Simulation summary

According to r²SCAN, Ti5SnN2 (Cmmm) has a shear modulus of 71 GPa and a Young's modulus of 187 GPa. At the r²SCAN level, YMgPt (P-62m) shows a shear modulus of 25 GPa and a Young's modulus of 70 GPa.